{"compound": "Zn₂V₃O₈", "space_group": "C2/m", "system": "absolute temperature 300 K", "method": "r²SCAN+U", "phonon frequency below which 50% of the heat is carried for a grain size of 100 nm [1/cm]": 79, "phonon frequency below which 90% of the heat is carried for a grain size of 100 nm [1/cm]": 294}